Calculated properties

Compound  Space group  Method  Nearest neighbours (Mg–In) [Å]
MgIn₂  C2/m  DFT-r2SCAN  3.08